Calculated properties

rhombohedral Co₃TaLi₄O₈ [R3̄m], -4.5% uniaxial strain along [0001] by r2SCAN+rVV10 (remark: doubtful: so small a gap may close between the k-points) → calculated band gap 0.08 eV
orthorhombic VNbS₅ [Pmn2₁] by r2SCAN (remark: doubtful: it relaxed to a cell whose proportions differ from the given one's by over 8%) → volume 27.4 Å³ per atom
trigonal Co₂Ag [P3̄m1] by vdW-DF-cx → volume 12.8 Å³ per atom
orthorhombic Sn [Pmmn] by MS2 (remark: doubtful: it includes the strain energy of another functional's geometry) → energy relative to the Pm-3m structure -48.38 meV/atom
cubic Mo₃Te [Fm3̄m] by r2SCAN (remark: doubtful: it includes the strain energy of another functional's geometry) → energy of formation 0.53 eV per atom
monoclinic VTaTiSi₆ [P2], -2% biaxial strain in the (001) plane by SCAN → density of states within about 0.2 eV of the Fermi level 0.255 states/eV per atom, energy relative to the unstrained cell 16.76 meV/atom, mean in-plane stress, positive in tension -9.849 GPa
tetragonal ZnSnCaO₃ [P4mm], at 4 GPa by rev-vdW-DF2 → lattice constant a 3.911 Å, lattice constant c 11.14 Å, density 5.307 g/cm³, mean distance to the nearest neighbour 2.121 Å, shortest distance from Ca to its first shell of neighbours 2.266 Å, longest distance from Ca to its first shell of neighbours 2.271 Å
In3GaAl2P6 [P3m1], +1.12% shear strain between [11-20] and [0001] by LDA → hole mass (harmonic mean over directions) 0.238 m_e, energy relative to the unstrained cell 0.312 meV/atom, shear stress 0.398 GPa
monoclinic Sn₂Cu₃Ni₃ [Pm] by revTPSS → density of states within about 0.2 eV of the Fermi level 0.510 states/eV per atom
TiNiSi4 [R-3m] by LDA (remark: without LO-TO splitting) → top optical phonon 426 cm⁻¹
monoclinic Br₂Cl₃F₃ [Cm], -3.6% uniaxial strain along [010] by PBE+D3(BJ) → longest distance from Br to its first shell of neighbours 2.207 Å, mean transverse strain 0.213 %
Sn3ZnO4, sheet by HSE06@PBE → calculated band gap 3.46 eV
orthorhombic MoNbN₂ [Pmm2] by LDA (VWN) → density of states within about 0.2 eV of the Fermi level 0.388 states/eV per atom, mean Fermi velocity 4.598 10⁵ m/s
tetragonal SnMgSTe [P4/mmm], at 2 GPa by PET-OMat-S (machine-learned potential) → volume 25.1 Å³ per atom
rhombohedral Zr₃Ge₃N₈ [R3] by r2SCAN → density 5.594 g/cm³, mean distance to the nearest neighbour 1.892 Å, lattice constant a 9.502 Å, lattice constant c 6.875 Å, mean distance from the Ge site to its 4 nearest neighbours 1.871 Å
monoclinic Ti₂CN [C2/m], R-3m order by PBEsol → density of states within about 0.4 eV of the Fermi level 0.310 states/eV per atom, energy relative to the C2/m order 2.156 meV/atom